Calculated properties

F6 Pb2 Zn1 (I4/mmm) | DFT-PBEsol | calculated band-gap energy 3.25 eV